First-principles data

r2SCAN+rVV10 gives an inhibitor layer of aniline (bound by aniline → C6H6N* + H*, opening a bond of the surface) on Si(100)-(2×1), with one NH2 and one H on each dimer, and every NH2 on the same side of the row (1.18 nm² cell, 0.8 molecules per nm²) (remark: this layer may not form) an A_vdW/A_surface, with A_vdW the area covered by the molecules' van der Waals spheres of 0.24, a maximum pinhole diameter of 9.0 Å and a mean height of the topmost atoms of the molecules above the surface of 4.3 Å. HSE06//r2SCAN+rVV10 gives the reaction OH(surface) + HF(g) → F(surface) + H2O(g) on AlN(10-10), with one OH on each top Al and one H on each top N, after replacing 1.1 OH per nm² by F (0.93 nm² cell) (remark: not checked against measurements; the starting surface has a lower form) a coverage-averaged reaction energy, 0 → this coverage of -0.46 eV. r2SCAN + Boltzmann transport predicts that bcc Mo(110) with 8.0 N atoms per nm², deposited at random and annealed (mean of 2 samples, 112 Å² surface cell) (remark: this method missed its lab check) has a complement of the specularity parameter, 1 - p (0 for specular scattering) of 0.711, a thickness-normalized surface resistivity contribution, Δρ·t per surface, thick film, current-direction average of 7.49 μΩ cm nm, a one surface's contribution to (ρ − ρ_0)d in a thick film with current along [001] of 8.86 μΩ cm nm and a one surface's contribution to (ρ − ρ_0)d in a thick film with current along [1-10] of 6.12 μΩ cm nm. ωB97X-D3(BJ) predicts that the gas-phase encounter complex of HfCl4 and SiF(OSiH3)3 leading to HfCl3F and SiCl(OSiH3)3 (singlet; second reactant: a molecular model of a fluoride; surface modeled: silica) has an interatomic distance R(Hf-Cl) for the bond cleaved during the reaction of 2.36 Å, a bond order (Mayer) of the Hf–Cl bond broken on going from reactants to products of 1.01, an interatomic distance R(Si-F) for the bond cleaved during the reaction of 1.65 Å, a bond order (Mayer) of the Si–F bond broken on going from reactants to products of 0.87, a Hf-F bond distance (bond that forms during the reaction) of 2.35 Å and a Hf-F MBO (bond formed on reaction) of 0.20. transition-state theory on r2SCAN+rVV10 predicts that the reaction SiH3(NiPr2) → C6H16NSi* + H* (by C-H scission; SiH3(NiPr2) = (diisopropylamino)silane) at a full inhibitor layer of butanethiol (bound by BuSH → C4H9S* + ½ H2; 6.1 per nm²) on bare (111) face of copper (1.48 nm² cell, gas at 10 Pa) (remark: not checked against measurements; a surface atom is drawn up, over an unknown barrier; from a constrained structure, not a true saddle; the final products' energy is unknown; with estimated vibrations) has a log10 of the net rate per site in s⁻¹ at 150 °C, ignoring competing reactions of -60.1, a log10 of the net rate per site in s⁻¹ at 250 °C, ignoring competing reactions of -48.8 and a log10 of the net rate per site in s⁻¹ at 350 °C, ignoring competing reactions of -41.2. r2SCAN predicts that orthorhombic MoNi3 (Pmmn, orthorhombic) (with the a axis shorter than b) (remark: not checked against measurements) has a ballistic conductance per unit area across the (111) plane of 0.691 ×10¹⁵ S/m² and an average Sharvin conductance per unit area over all plane orientations of 0.726 ×10¹⁵ S/m². HSE06 predicts that a vacancy of Ga next to a vacancy of O in InGaZnO4 (P2/m) (Ga and Zn ordered in rows, charge 0, spin 1/2, on the O site with 2 Ga and 2 Zn at a mean 1.99 Å, about C1 symmetry) has a net spin magnetization summed over all Ga sites of -0.01 electrons, a net spin magnetization summed over all In sites of 0.00 electrons, a net spin magnetization summed over all O sites of 0.99 electrons and a net spin magnetization summed over all Zn sites of 0.02 electrons. B2GP-PLYP-D3(BJ)//ωB97X-D3(BJ) predicts that gaseous ZrI2 (name: zirconium diiodide) (remark: not checked against measurements; probably a little low, as the bonds to iodine come out too short) has a vertical electron affinity of 1.46 eV. r2SCAN gives an O atom (bonded to 3 Ga; 2.66 Å from the defect) at interstitial H (charge +1; as a hydroxyl; nearest metals Ga at 2.3 Å, Ga at 2.5 Å, Ga at 2.5 Å, In at 2.6 Å and Zn at 3.0 Å) in In-Ga-Zn oxide (amorphous, 2:2:1 metal atomic ratio) (remark: not checked against measurements; a learned potential made the glass; without the cell's charged background, about 0.2 eV higher per unit of positive charge; with the core hole its sign may differ) an O 1s XPS binding energy shift (initial-state approximation) referenced to the mean of all O sites in the defect-free film of 0.71 eV and a ΔE_B(O 1s, initial state) with respect to the same site in the defect-free cell of 0.21 eV. r2SCAN+rVV10 predicts that an isolated Al2O3(001) slab of 7 cation layers built from the θ phase (C2/m) (indexed on a 11.8 × 2.9 × 5.6 Å cell, bare) (remark: not checked against measurements; the k-mesh can miss a band edge) has an electron affinity E_ea of the termination with the higher vacuum energy, using the bulk conduction band edge of 4.62 eV and an electron affinity from the bulk CBM at the surface with the lower vacuum level of 2.85 eV. r2SCAN + dilute-defect thermodynamics with r2SCAN vibrations gives a vacancy on the Ni sublattice in orthorhombic NiSi (Pnma, orthorhombic) (remark: this method missed its lab check on diffusion in compounds) a log10 c_eq (per lattice site) at 400 °C, stoichiometric composition of -9.1, a lg c_d at thermal equilibrium, 400 °C, +0.2 at.% Ni off stoichiometry, c_d per lattice site of -14.5 and a lg c_d at thermal equilibrium, 400 °C, +0.2 at.% Si off stoichiometry, c_d per lattice site of -2.9. HSE06-D3(BJ)//r2SCAN+rVV10 predicts that the reaction OH* + Hhfac → hfac* + H2O (Hhfac = hexafluoroacetylacetone (enol)) on methylated amorphous SiO2 (a model of SiOCH), with 2.8 Si-CH3 and 1.4 OH per nm² (1.45 nm² cell) (remark: r2SCAN+rVV10 missed its lab check on barriers; one patch of a glass that a learned potential made; the slab may have a lower form) has an E_a from the adsorbed state of 1.20 eV and an apparent activation energy relative to the separated reactants of 0.41 eV. HSE06-D3(BJ)//r2SCAN+rVV10 gives the reaction Zr(HCOO)* + HCOOH(g) → Zr(HCOO)2* + H* (on O) at a top Zr atom (originally bonded to 6 O) on clean m-ZrO2(-111) (1.33 nm² cell) (remark: not checked against measurements; a state may be metastable) a ligand-uptake reaction energy of -1.83 eV. dielectric-dependent range-separated hybrid r2SCAN predicts that Bi_ad on free-standing ML 2H-MoS2 has a thermodynamically stable charge state with the Fermi level at mid-gap of 0.00 e, a maximum stable defect charge q_max of 1 e and a lowest stable charge state of 0.00 e. r2SCAN-D4//ωB97X-D3(BJ) predicts that SH⁻ formation from SiF3(SH) by gas-phase DEA with loss of neutral SiF3 (remark: not checked against measurements) has a thermochemical threshold at 0 K of 1.77 eV. r2SCAN gives a free-standing 1.06 nm thick (110) film of cubic IrAl (Pm-3m, cubic) (5 atomic layers, with 7.9 H atoms/nm² adsorbed in an ordered layer on the top face, 300 K, current along [001]) (remark: not checked against measurements) a width-normalised Sharvin conductance G_Sh/W of 8.51 G₀/nm, a ballistic Landauer conductance per cross-sectional area G/A of 0.623 ×10¹⁵ S/m², a ballistic G/A as a fraction of the bulk value of 1.93, a σ/σ_bulk in the constant relaxation time approximation with τ = τ_bulk of 1.92 and a fraction of the adsorbate-free film's ballistic conductance along the same lattice direction of 0.788. HISS gives Si_In + H near the interface of amorphous HfO2 on amorphous In2O3 (3.1 Å into the amorphous In2O3 from interface 1) (remark: one site in one model; includes a wider rearrangement of the stack; not checked against measurements) an E_b(H) at constant q = +2 (vs. free H atom, E_b > 0 means bound) of 4.89 eV, a hydrogen binding energy (positive when bound, relative to the free atom) for E_F at the top of the valence band of amorphous In2O3 of 6.12 eV, a H binding energy with E_F at midgap of a-In2O3 (free-atom reference, positive = bound) of 4.64 eV and a dissociation energy for release of a free H atom, E_F = E_CBM of a-In2O3 of 3.11 eV. LDA gives a perovskite-type SrTiO3/CaZrO3 superlattice with (111) interfaces (1 and 1 cation planes in turn, stress-free, space group Pc, pseudocubic axes a ≤ b ≤ c) (remark: not checked against measurements) an a-axis length of 3.901 Å, a b-axis length of 3.918 Å, a lattice parameter c of 3.918 Å, a volume per f.u. of 59.89 Å³, a mean bridging-anion bond angle between neighbouring octahedra of 153.9 deg and a maximum deviation from 90° of the angles between lattice vectors of 0.9 deg. B2GP-PLYP-D3(BJ)//ωB97X-D3(BJ) predicts that gaseous TaH (name: tantalum monohydride) (remark: not checked against measurements; a ground state's spin is unsure) has a vertical electron affinity of 0.60 eV and an AEA of 0.65 eV. HSE06 predicts that O_i defect in amorphous In-Ga oxide, cation ratio In:Ga = 1:1 (at a site where it rests at charge 0 as a peroxide ion, with O bonded to Ga at 1.89 Å, In at 2.21 Å, and O bonded to In at 2.15 Å, Ga at 2.27 Å, In at 2.37 Å) (remark: a learned potential made the glass; not checked against measurements, and a related check on crystals missed; a single hole may be bound too weakly; one site in one model) has a (0/−) defect level below the bottom of the conduction band of 0.80 eV, a (−/2−) defect level below the bottom of the conduction band of 1.08 eV, a (0/−) defect level above the top of the valence band of 1.77 eV and a (−/2−) defect level above the top of the valence band of 1.48 eV. harmonic transition-state theory on r2SCAN+rVV10//rev-vdW-DF2 gives the reaction Cu(dmap)* + H* → Cu* + Hdmap* on Al-terminated θ-CuAl2(001) (Hdmap: 1-dimethylamino-2-propanol, dmap: 1-dimethylamino-2-propoxide) (remark: the same calculation in rev-vdW-DF2 missed its lab check on barriers; the saddle is only one stage's, and another may be higher; DFT didn't follow the whole path) a log10 of the forward rate constant in s⁻¹ at 200 °C, per site at unit coverages of -5.9, a log10 of the forward rate constant in s⁻¹ at 300 °C, per site at unit coverages of -2.5 and a log10 of the forward rate constant in s⁻¹ at 400 °C, per site at unit coverages of -0.1. HSE06+rVV10 on r2SCAN+rVV10 geometries predicts that lone iridium adatom on suspended monolayer 1H-WSe2 with a tungsten monovacancy (where it lands from above, in a periodic sheet of 80 atoms) has a highest occupied level relative to vacuum on the atom side of -5.08 eV and a LUMO energy relative to the vacuum level on the atom's side of -4.26 eV. optB88-vdW on rev-vdW-DF2 geometries gives an ordered monolayer of the phosphonic acid C18H39O3P (R-PO(OH)2 → RPO3H* + H*, R = octadecyl, H* on a surface anion) on bare monoclinic WO3(001) (1.84 molecules per nm², 1 per cell) (remark: this kind of calculation missed its lab check; such changes were mostly too negative; protons moved, so the layer isn't quite the equation's product) a work function shift ΔΦ on coating (vacuum-level step, excluding band bending) of -1.12 eV. ωB97M-V/SMD//B3LYP-D4 gives the intermediate in the aqueous cleavage of the Si-O bond of Si(OPO(OH)2)(OSiH3)2-OSiH3 (a cluster model of SiO2) by F⁻ (3 further explicit waters, etchant at 1 mol/L, associative path; at this point: adduct) a Wiberg bond order (WBO) of the silicon–oxygen bond to the leaving group of 0.65, a partial charge on the central Si from IAO population analysis of 1.89 e, an intrinsic atomic orbital (IAO) charge of the departing oxygen of -0.99 e and a WBI(Si–F, new bond) of 0.44.